Calculated properties

r2SCAN gives interstitial B at the Σ7 (321)[-111] symmetric tilt grain boundary in CsCl-type RuAl (most stable site, one solute atom per 1.00 nm²) a solute-to-nearest-Ru distance for the B solute of 2.11 Å, a solute-to-nearest-Al distance for the B solute of 2.12 Å, a Bader charge of solute B of -0.88 e and a Voronoi volume of the B solute of 10.0 Å3.